First-principles data

[ωB97M-V//r2SCAN+rVV10] a-SiO2 with a surface OH coverage of 4.1 per nm², reaction O-H* + Ru(dmbd)(CO)3 → O-Ru(CO)3(dmbd·H)* (Ru(dmbd)(CO)3 = tricarbonyl(2,3-dimethylbutadiene)ruthenium) at a full inhibitor layer of trimethoxy(propyl)silane (bound by Si(nPr)(OMe)3 + H* → SiC5H13O2* + CH4O; 2.8 per nm²), less one molecule per cell,, 1.45 nm² cell (remark: not checked against measurements; an unconfirmed saddle; one patch of a glass that a learned potential made; the slab has a lower form): apparent activation energy relative to the separated reactants = 1.13 eV, activation energy from the adsorbed state = 2.06 eV